According to r²SCAN+rVV10 shifted to the HSE06 gap, PbSnS2 [Pmc21] has a calculated onset above band gap of 0.49 eV, an onset of direct absorption at 10 per μm of 2.12 eV, a direct absorption at 589 nm of 9.7 per μm and an efficiency of an ideal solar cell 0.5 μm thick by direct absorption of 19.1 %.
At the r²SCAN shifted to the HSE06 gap level, CoNaIO₆ [P312, #149] shows an onset of direct absorption at 1 per μm of 2.97 eV, a calculated onset above band gap of 0.02 eV, an onset of direct absorption at 10 per μm of 3.42 eV, a direct absorption at 589 nm of 0.00 per μm and an efficiency of an ideal solar cell 0.5 μm thick by direct absorption of 4.7 %.
At the r²SCAN level, ZrTiCr4 [F-43m] shows a states at the Fermi level per eV per atom of its element (Zr 4d) of 0.34, a states at the Fermi level per eV per atom of its element (Ti 3d) of 0.55 and a states at the Fermi level per eV per atom of its element (Cr 3d) of 0.35.
At the r²SCAN with spin–orbit coupling level, AlAg₂SbS₄ [P1, #1] shows a valence spin splitting of 42 meV and a conduction spin splitting of 84 meV.